Simulation summary

Within PBE0-D3(BJ), gaseous GaMe2(NHEt) is found to have a central-atom-to-ligand Ga-C distance of 1.954 angstrom, a central-atom-to-ligand Ga-N distance of 1.818 angstrom, an IAO atomic charge at the Ga center of 0.91 e and a QTAIM charge on the central Ga of 1.41 e.

Within ωB97X-D3(BJ), gaseous Ga(vinyl)2⁻ (singlet, anion of: divinylgallium) is found to have a centre-to-ligand Ga–C distance of 2.089 angstrom and a C–Ga–C valence angle of 96 deg.

gaseous GaMeBr⁻ (singlet, anion of: bromo(methyl)gallium) was studied in ωB97X-D3(BJ), where its Ga–C interatomic distance equals 2.072 angstrom, its Ga–Br interatomic distance equals 2.577 angstrom and its bromine–gallium–carbon angle equals 93 deg.

Within ωB97X-D3(BJ), gaseous GaEt2Cl⁻ (doublet, anion of: chlorodiethylgallium) is found to have a centre-to-ligand Ga–C distance of 2.025 angstrom, a Ga–Cl interatomic distance of 2.330 angstrom, a C–Ga–C valence angle of 114 deg and a carbon–gallium–chlorine angle of 104 deg.